ZnMg$_{5}$O$_{6}$ (P-6m2, no. 187), -1% biaxial strain in the (11-20) plane by DFT-r2SCAN => strain along the (11-20) plane normal 1.167 %